We ran r2SCAN + T-matrix and Boltzmann transport on P(Sb) in B3 AlSb (charge state q = 0) (remark: this method missed its lab check) and found that its defect concentration at which κ_latt(300 K) is 10% below its defect-free value is 4.8e+18 cm⁻³ and its defect concentration at which κ_latt(300 K) is 50% below its defect-free value is 9.5e+19 cm⁻³.

When the reaction Si-H + NH3 → Si-NH2 + H2 of one molecule with one Si-H bond in a-SiCN:H with 21 at.% H (modeled as Si46N32C26H28) (one site selected for low TS energy, d(Si–H) = 1.49 Å, attacked Si with 1 H and 3 N neighbors, leaving H with 1 Si) is calculated with r2SCAN+rVV10 (remark: this method missed its lab check on reaction energies; the glass is a bond-switching model; this glass's gap and easiest reactions may be those of defects), the reaction energy ΔE (from the isolated molecule and bare glass, byproduct released as gas, negative if favorable) is -0.87 eV.

When the gas-phase dissociative electron attachment e⁻ + HfCpH3 → HfCpH2 + H⁻ is calculated with PBE0-D3(BJ)//ωB97X-D3(BJ) (remark: not checked against measurements), the thermochemical onset at 0 K is 2.64 eV.

We ran GGA-PBEsol on Be(i) in cubic diamond (C) (at the energy minimum of the migration path) (remark: the same calculation in r2SCAN missed its lab check) and found that its one third of the trace of the isotropic elastic dipole tensor, Tr(P)/3, in the +2 charge state with the Fermi energy at the valence-band edge (positive if the defect expands the lattice) is 17.7 eV.

We ran harmonic transition-state theory on r2SCAN+rVV10//rev-vdW-DF2 on cyclo[C(CH2CH3)(SiH)CHCHCHCH]* decomposition to adsorbed ethylcyclopentadienyl and SiH* over Si-terminated CoSi2(111) (remark: the same calculation in rev-vdW-DF2 missed its lab check on barriers; the barrier may be too low, as DFT didn't follow the whole path) and found that its 200 °C forward rate constant, log10(k/s⁻¹) is 5.1, its 300 °C forward rate constant, log10(k/s⁻¹) is 6.4, its 400 °C forward rate constant, log10(k/s⁻¹) is 7.2 and its log10 kb (s⁻¹ per site, unit coverages) at 300 °C is 1.6.

When a surface N atom (bonded to 2 Si, and to Hf of the adsorbate; accepting an H bond from N; 1.5 Å below the adsorbate-free surface's top heavy atom) beside reacted HfBr4 (split into Br3Hf (on N) and Br (on Si)) on a-Si3N4 with 4.3 NH2/nm² and 4.3 NH/nm² (adsorbed at an areal density of 0.86/nm²) is calculated with r2SCAN+rVV10 (remark: one small patch, and a learned potential made the glass; the surface is metastable, as it has a lower form; other products may be lower), the d_min(N–Si) is 1.70 Å, the largest bonded N–Si distance is 1.75 Å, the distance from surface N to the bonded Hf atom of the adsorbate is 2.23 Å and the H···A distance as acceptor A in N–H···A is 2.23 Å.

We ran PBE0-D3(BJ) on the gas-phase reaction [B(SiH3)3]2 → 2 B(SiH3)3 (remark: not checked against measurements) and found that its ΔH_diss at 298 K is 255.4 kJ mol⁻¹ and its ΔS of reaction at T = 298 K and p = 1 bar is 240 J/(mol K).

When gaseous SiFBr (name: bromofluorosilylene) is calculated with ωB97M-V//ωB97X-D3(BJ), the spin multiplicity of the ground state is 1.

We ran transition-state theory on ωB97M-V//r2SCAN+rVV10 on the reaction SiCl2(g) + Cl* → SiCl3* (insertion in a surface bond) at a surface Si atom on biaxially strained Cl-covered Si(001)-(2×1), ε = +3.0% (lateral cell area of 2.51 nm²) (remark: not checked against measurements) and found that its log10 k_ads→TS (k in s⁻¹) at 800 °C is 9.4.

We ran r2SCAN+rVV10 on an unsupported (112) nanosheet comprising 8 cationic layers of t-ZrO2 (P42/nmc) (bare surfaces, 1 × 2 lateral supercell, indices for lattice parameters 3.6, 3.6 and 5.2 Å) (remark: not checked against measurements; it may have no barrier to the lower form; only metastable) and found that its layer-averaged bond length for cation layer 1 (layer 1 at the face with the higher vacuum level) is 2.082 Å, its layer-averaged bond length for cation layer 2 (layer 1 at the face with the higher vacuum level) is 2.115 Å, its layer-averaged bond length for cation layer 3 (layer 1 at the face with the higher vacuum level) is 2.151 Å, its layer-averaged bond length for cation layer 4 (layer 1 at the face with the higher vacuum level) is 2.160 Å, its layer-averaged bond length for cation layer 5 (layer 1 at the face with the higher vacuum level) is 2.148 Å and its layer-averaged bond length for cation layer 6 (layer 1 at the face with the higher vacuum level) is 2.157 Å.

When polar orthorhombic (Pca21) HfO2 ((001) growth plane, +3% biaxial strain) is calculated with r2SCAN+rVV10, the ECN of Hf is 6.5, the d_mean(Hf), bond length is 2.146 Å, the ECN of O is 3.3 and the d_mean(O), bond length is 2.147 Å.

We ran HSE06 ΔSCF on r2SCAN geometries on an O atom (neighbours Zn at 1.92 Å (which has 4 O), Zn at 2.01 Å (3 O), In at 2.07 Å (5 O), In at 2.42 Å (5 O)) in amorphous InGaZnO4 of low density (5.24 g/cm³) (defect-free, quenched sample 1) (remark: not checked against measurements; a learned potential made the glass) and found that its ΔBE(O 1s) relative to the O mean in the defect-free film is -0.41 eV.

We ran RPBE//rev-vdW-DF2 on BH(ads) on Rh(211) (remark: the same calculation in rev-vdW-DF2 missed its lab check) and found that its formation energy referenced to gas-phase BH3 and H2 is -1.98 eV.

When the reaction O-H* + HfCp(NMe2)3 → O-Hf(C5H5)(NMe2)2* + HNMe2 (HfCp(NMe2)3 = (cyclopentadienyl)tris(dimethylamido)hafnium) at a full inhibitor layer of (dimethylamino)trimethylsilane (bound by SiMe3(NMe2) + H* → SiC3H9* + C2H7N; 2.8 per nm²) on amorphous SiO2 with 4.1 OH per 100 Å² of surface (slab cell with a surface area of 1.45 nm²) is calculated with HSE06-D3(BJ)//r2SCAN+rVV10 (remark: not checked against measurements; one patch of a glass that a learned potential made; the slab has a lower form), the reaction energy including product desorption, relative to the separated reactants is 0.55 eV.

When tricarbonyl(trimethylenemethane)ruthenium adsorbed on Ru(0001) with a (2×2) overlayer of 0.25 ML O in hcp hollow sites (slab cell with a surface area of 1.01 nm²) is calculated with r2SCAN+rVV10 (remark: not checked against measurements), the molecular adsorption energy, E(surface + molecule) − E(surface) − E(molecule) is -3.38 eV.

We ran ωB97M(2)//PBE0-D3(BJ) on the gas-phase reaction SiCl4(NMe3) → SiCl4 + NMe3 (remark: not checked against measurements; a ligand is only loosely held) and found that its bond dissociation enthalpy at 298 K is 18.5 kJ mol⁻¹.

We ran RPBE on rescaled rev-vdW-DF2 geometries on Mo(111) with one Mo atom 0.7 Å below the surface replaced by Cl (chlorine relaxes away from the ideal site) (remark: the same calculation in rev-vdW-DF2 missed its lab check on pure metals) and found that its Cl_Mo defect formation energy with chemical potentials fixed by gas-phase HCl minus ½ H2 for Cl and the elemental solid for Mo is -0.41 eV and its E_segr from a like site at 5.2 Å depth to this site (negative if exothermic) is -5.02 eV.

When a C atom (in C10H8Ru; bonded to H, 2 C and Ru; C-C 1.42 to 1.45 Å, C-Ru 2.21 Å; one of 4 alike) of reacted RuCp2 (split into C10H8Ru (on Ir) and 2 × H (on Ir)) on Ir(111) (clean surface) (adsorbed at an areal density of 0.98/nm²) is calculated with RPBE ΔSCF on r2SCAN+rVV10 geometries (remark: not checked against measurements; other products may be lower), the work-function-corrected C 1s BE shift (adsorbate-free surface Φ added) relative to C bonded to H, 2 C and Ru in gas-phase Ru(C5H5)2 is -0.27 eV.

When RuO4 on clean Cu(111) (intact molecule, surface coverage 1.14 nm^-2) is calculated with rev-vdW-DF2 (remark: the same calculation in r2SCAN+rVV10 missed its lab check), the ΔE_ads (negative means binding) is -2.73 eV.

We ran ωB97X-D3(BJ) on the silyl-transfer reaction SiF4 + Si2H6 → SiH3SiF3 + SiH3F in the gas phase and found that its ΔS‡(298 K, 1 bar) relative to separated reactants on the singlet surface is -154.8 J/(mol K) and its ΔE_ZPE (singlet TS minus separated reactants) is 7.3 kJ mol⁻¹.

We ran ωB97X-D3(BJ) on gaseous ZrCp(OH)⁺ (doublet, cation of: (cyclopentadienyl)(hydroxo)zirconium) and found that its ZPE is 2.638 eV.

We ran transition-state theory on HSE06-D3(BJ)//r2SCAN+rVV10 on the etch step *OH + *OH → *O + H2O(g) (H2O forming from OH and a neighbouring OH; once the site has reacted with 2 HF) on bare (110) surface of rutile TiO2 (A = 1.15 nm² per surface cell) (remark: not checked against measurements; sensitive to the slab's thickness; the initial surface may have a lower form; the products lie above the transition state) and found that its log10(k/s⁻¹) for barrier crossing at 25 °C is -10.1, its log10(k/s⁻¹) for barrier crossing at 250 °C is -0.2 and its log10(k/s⁻¹) for barrier crossing at 600 °C is 5.1.

When Br-substituted ZnO (P63mc, O-site dopant fraction 6.25%, dopant concentration 2.6×10²¹ cm⁻³) (host at its undoped r2SCAN lattice constants, with an ordered array of neutral impurities) is calculated with r²SCAN (remark: not checked against measurements), the mean linear eigenstrain of the cell is 1.711 %, the eigenstrain along the c axis is 2.137 %, the fractional change in lattice spacing normal to c if the supercell were relaxed is 1.499 %, the (Δa/a)/N_dopant is 6.47 Å3 and the theoretical strain-induced band-gap shift (dopant lattice strain only) is -0.084 eV.

We ran r²SCAN on orthorhombic antipolar HfO2 (space group No. 61, Pbca) containing gallium on 12.5% and tantalum on 12.5% of its cation sites (zero stress, one Hf24Ga4Ta4O64 special quasirandom structure (SQS)) (remark: not checked against measurements) and found that its total energy relative to the ferroelectric orthorhombic phase (Pca21) is 19.2 meV per formula unit.